Calculated properties

At the HISS level, Co$_{3}$RhTe$_{4}$Br$_{4}$ [R3m, #160] (remark: doubtful: it includes the strain energy of another functional's geometry) shows a mixing enthalpy with respect to R3m CoTeBr and R3m RhTeBr of 3.426 meV atom⁻¹.